Calculated properties

Within r2SCAN+rVV10, PdBrCl3 [P1] is found to have an electron mass (at 11° from [10−1]) of 4.1 m_e, an electron mass (at 23° from a) of 8.6 m_e and an electron mass (at 10° from the normal to the ac plane) of 12 m_e.

Within r2SCAN+rVV10, LiTlHPO3 [C2] is found to have an electron mass (at 2° from the normal to the ab plane) of 0.91 m_e, an electron mass (at 2° from a) of 5.1 m_e and an electron mass (along b) of 7.3 m_e.